DFT (PBEsol) gives TiBiFe2O6 in R3 (-1.6% [0001] uniaxial strain) a net magnetic moment μ of 0.01 μB per atom.